Calculated properties

According to r2SCAN meta-GGA, a Zn atom (bonded to 4 O at 1.88 to 2.17 Å) in amorphous InGaZnO4 (cooled at 270 K/ps) (defect-free, quenched sample 1) (remark: such values missed their lab check; a learned potential made the glass; the sign means little, as η is near 1) has a ⁶⁷Zn quadrupole coupling C_Q (eQV_zz/h) of 38.9 MHz and a η (EFG) of 0.92.